According to one-shot HSE06 on r2SCAN+rVV10 orbitals and geometries, a free-standing (110)-oriented anatase TiO₂ film (I41/amd, 8 cation layers thick) (no adsorbates) (remark: not checked against measurements; these methods wrongly put other TiO2 phases below rutile) has an energy relative to the bulk rutile (P42/mnm) phase of 384.0 meV per cation and an energy of the crystal that it was cut from relative to the bulk rutile (P42/mnm) phase of -90.5 meV per cation.

At the HSE06 (partly with r2SCAN force constants) + T-matrix and Boltzmann transport level, N on O's site in bixbyite In2O3 (Ia-3) (charge +3, 2 unpaired electrons, N relaxed off the site, no free-carrier scattering, 1e20 defects/cm³) (remark: the same calculation in r2SCAN missed its lab check on dopants that give free carriers; leaves out scattering by the defect's spin or reorientation; rough, as an atom is too loosely held to be harmonic) shows a lattice thermal conductivity at 300 K (with only the defect's mass change) of 12.8 W/(m K).

At the r2SCAN+rVV10 level, SiMe3(NMe2) adsorbed on AlN(0001), with NH2 on three in four of the top Al atoms and NH3 on the rest (not dissociated, surface concentration 1.00E14 cm-2) (remark: the slab has an unscreened polarization field) shows a shortest nonbonded distance from adsorbate H to surface H of 2.12 Å, a largest change in Si-N bond length on adsorption of 0.022 Å, a largest change in C-N bond length on adsorption of 0.012 Å and a largest change in Si-C bond length on adsorption of -0.011 Å.

According to rev-vdW-DF2, MoNCl₄_ads + H_ads → MoNCl₃_ads + HCl_ads on Mo₂N(001) (β phase, Mo/N-terminated) (remark: the saddle is only one stage's, and another may be higher; DFT didn't follow the whole path; the saddle is mainly another motion than the bond's breaking) has a Mo-Cl distance in the transition state (breaking bond) of 2.75 Å, a Cl-H distance in the transition state (forming bond) of 1.35 Å, a magnitude of the transition state's imaginary frequency (rigid slab) of 221 cm-1, a net Bader charge on the adsorbate in the transition state of -1.97 e and a zero-point correction to the forward barrier of 0.00 eV.

According to harmonic transition-state theory on rev-vdW-DF2, the elementary step MoO₂Br₂* → MoO₂Br* + Br* on O-covered Mo(110) with 10.7 preadsorbed O atoms per nm² (periodic surface cell of 1.12 square nanometres) (remark: this method missed its lab check on clean surfaces' barriers; the layer rearranges into a higher form than its reference, and a lower one may exist; the layer has a lower arrangement that the search missed; the barrier may be too high, as the path starts above the reactants' lowest state) has a log10 of the backward rate constant in s⁻¹ (300 °C, per site at unit coverages) of 1.5.

Experiment gives V3Si (Pm-3n) a formation enthalpy of -36.9 kcal/mol (298 K). At the RPBE//rev-vdW-DF2 level, A15 V₃Si (Pm-3n) shows a formation energy of -0.5 eV per atom.

According to LAK on r2SCAN geometries, an O atom (bonded to 2 In and 1 Ga; to 1 In and 2 Ga without the defect; 1.60 Å from the defect) at an O vacancy (charge +2; the missing O was bonded to 3 In and 1 Ga; nearest metals In at 2.0 Å, In at 2.4 Å, In at 2.7 Å, Ga at 2.9 Å and In at 3.2 Å) in amorphous In-Ga-Zn-O (In:Ga:Zn = 4:2:3) (remark: such values missed their lab check; a learned potential made the glass) has a quadrupole coupling C_Q of ¹⁷O of 4.81 MHz.

According to rev-vdW-DF2, NbCl₅(a) + H(a) → NbCl₄(a) + HCl(a) on NbSi₂(10-12) (Si-terminated) (remark: this method puts whole depositions too far uphill) has a reaction energy (each species adsorbed separately) of 1.01 eV.